DFT results

Formula, System, Theory, Remark, Result
B at the Σ3 (112)[1-10] coherent twin boundary in bcc Mo, "interstitial, 1.37 solute atoms per nm²", LAK + Landauer transport, the same calculation in r2SCAN missed its lab check on pure metals' clean boundaries; may not be converged, additional specific resistance due to the solute 0.031 fΩ m²; area-normalized resistance 0.707 fΩ m²; average probability of electron reflection 44.9 %; specific Landauer conductance (per unit area) 0.6351 ×10¹⁵ S/m²
S solute at the fcc Cu Σ3 (112)[1-10] STGB, "substituting for Cu, 1.6 solute atoms per nm²", LAK + Landauer transport, the same calculation in r2SCAN missed its lab check on pure metals' clean boundaries; may not be converged, additional specific resistance due to the solute 0.261 fΩ m²; area-normalized resistance 0.370 fΩ m²; average probability of electron reflection 29.4 %; specific Landauer conductance (per unit area) 0.7939 ×10¹⁵ S/m²
interstitial C at the asymmetric 64° grain boundary (8 -9 1 12)/(3 2 -5 -18) in hcp Ru, "site ranked 55 of 106 from the most stable by a learned potential, 0.8 solute atoms per nm²", PBEsol + Landauer transport, the same calculation in r2SCAN missed its lab check on pure metals' clean boundaries, additional specific resistance due to the solute 0.019 fΩ m²; area-normalized resistance 0.711 fΩ m²; average probability that an electron coming from the (8 -9 1 12) grain is reflected 54.0 %; average probability that an electron coming from the (3 2 -5 -18) grain is reflected 55.9 %; specific Landauer conductance (per unit area) 0.7734 ×10¹⁵ S/m²